Simulation summary

## baddeleyite (ZrO2), chlorine at the oxygen position paired with germanium at the zirconium position, charge 0, spin 1/2, on the O site with 3 Zr at a mean 2.09 Å, about C1 symmetry, nucleus: Cl with 1 Ge at 2.43 Å, 2 Zr at 2.44 to 2.53 Å and 2 O at 2.71 to 2.72 Å, part of the defect, 2.43 Å from the atom with the most spin
PBEsol on HSE06 geometries results
remark: this charge is never the stable one
³⁵Cl NQCC: -13.1 MHz
local spin population from Voronoi analysis: 0.093 electrons